Compound, Space group, Case, Theory, Result, expt.
(100)-oriented tetragonal InAl4PSb4 surface, No. 82, 14.4 Å thick film, MGGAC, electron affinity 4.58 eV, -
trigonal LaF3 (lanthanum(III) fluoride), No. 165, "Br(F) center (next to 8 F and 4 La), substitution level 1/18", HSE12s, calculated widest gap near the Fermi level 7.650 eV; calculated gap between filled and empty levels 7.650 eV, undoped LaF3 (P-3c1): band gap = 10.0 eV (approximate)